Crystal	Symmetry	System	Theory	Remark	Result
monoclinic Sr2PbGe3Sb3As	#8	-	DFT (r2SCAN)	-	volume 29.6 Å3/atom
orthorhombic Sc2Y3AlN6	#65	-	PET-OMAD-S (machine-learned potential)	without LO-TO splitting	highest-frequency Γ mode without LO–TO splitting 598 cm⁻¹
CuPt-type In0.5Al0.5P	-	-	DFT (r2SCAN)	-	volume 23.0 Å3/atom
tetragonal Mg2RhAu4	#139	-	DFT (r2SCAN)	-	density of electronic states g(E) within roughly 0.2 eV on either side of the Fermi level 0.315 states/eV per atom
tetragonal calcium magnesium oxide	#129	-	DD-RSH-CAM	-	theoretical electronic band gap 5.87 eV
tetragonal Ag4SnIn	#123	-	hybrid DFT (HSE06)	without LO-TO splitting	highest-frequency Γ mode without LO–TO splitting 139 cm⁻¹
Nb4Ni4SiGe3	I4mm	+1.5% uniaxial strain along [110]	hybrid DFT (HSE06)	-	density of electronic states g(E) within roughly 0.4 eV on either side of the Fermi level 0.566 states/eV per atom; strain energy per atom 1.631 meV atom⁻¹; uniaxial stress (+ tensile, − compressive) 2.477 GPa
YAuP2	I-4m2	-	r2SCAN+rVV10	-	volume 19.7 Å3/atom
CaPdAuAg	I-4m2	-	PET-MAD-S 1.6 (machine-learned potential)	-	G_VRH 24.18 GPa; VRH Young's modulus 66.06 GPa; elastic modulus C11 108.6 GPa; elastic modulus C12 61.54 GPa; elastic modulus C13 76.99 GPa; elastic modulus C33 90.63 GPa
Ag2CdSiTe4	I-42m	-	DFT (r2SCAN)	-	ρ 5.698 g/cm³; ⟨dNN⟩ 2.642 Å; lattice parameter a 6.307 Å; c lattice constant 12.70 Å; mean bond length between the Si site and its 4 nearest neighbours 2.542 Å
Rb5CuSb2	R-3m	-	PET-OMat-S+D3(BJ) (machine-learned potential)	without LO-TO splitting	highest-frequency Γ mode without LO–TO splitting 230 cm⁻¹
hexagonal Pd2Ge	-	-3% biaxial strain in the (0001) plane	DFT (r2SCAN)	-	lowest q = 0 optical phonon frequency ν_opt (minus sign if imaginary) 58.64 cm⁻¹
rhombohedral GaAl2BP4	#160	+1.2% biaxial strain in the (0001) plane	DFT (r2SCAN)	doubtful	total (electronic + ionic) dielectric constant 10.6
tetragonal Cu2AlBSe4	#82	-	vdW-DF3-opt1	without LO-TO splitting	highest-frequency Γ mode without LO–TO splitting 538 cm⁻¹
tetragonal CaIn2Te4	#87	-	PET-OMAD-S (machine-learned potential)	-	lowest q = 0 optical phonon frequency ν_opt (minus sign if imaginary) -31.19 cm⁻¹
trigonal MgGeTeO6	#149	-	r2SCAN+D3(BJ)	-	theoretical electronic band gap 3.50 eV
trigonal MgTiTeO6	#149	-	SevenNet-l3i5 (machine-learned potential)	-	G_VRH 51.07 GPa; VRH Young's modulus 131.7 GPa; elastic modulus C11 229.7 GPa; elastic modulus C12 105.0 GPa; elastic modulus C13 49.54 GPa; elastic modulus C33 129.4 GPa
orthorhombic CSiGe2	#25	-	GAM	-	ΔEf 0.54 eV atom⁻¹
Hf3Co2Cu	P4/mmm	-	DFT-PBEsol	-	density of electronic states g(E) within roughly 0.2 eV on either side of the Fermi level 0.848 states/eV per atom; G_VRH 51.79 GPa; VRH Young's modulus 140.7 GPa; elastic modulus C11 231.6 GPa; elastic modulus C12 149.2 GPa; elastic modulus C13 123.0 GPa
orthorhombic MgCuAl	#74	-	optB86b-vdW	-	volume 15.7 Å3/atom
tetragonal LuCoPO	#129	+0.75% biaxial strain in the (001) plane	rMS-RPBEl	-	density of electronic states g(E) within roughly 0.2 eV on either side of the Fermi level 0.218 states/eV per atom; spin polarisation near the Fermi level 34.51 %; largest local magnetic moment (spin contribution) 0.525 Bohr magnetons
rhombohedral ordered Zn0.6Mg0.4S0.2Te0.8	#160	on the lattice of Cd3Mg2STe4	r2SCAN+rVV10	-	theoretical minimum vertical band gap 0.707 eV
orthorhombic Cs2HgClBr3	#71	-0.5% biaxial strain in the (100) plane	DFT-PBEsol	-	strain energy per atom 0.198 meV atom⁻¹; mean biaxial stress (tension positive) -0.172 GPa
hexagonal CaCu2Ga3	#191	-	DFT-PBEsol	-	lowest q = 0 optical phonon frequency ν_opt (minus sign if imaginary) 65.26 cm⁻¹; 300 K lattice-scattering resistivity in the basal plane 11.72 micro-ohm cm; c-axis ρe-ph at 300 K 9.164 micro-ohm cm; electron-phonon coupling constant λ 0.354; electronic mean free path ℓ at 300 K 12.73 nm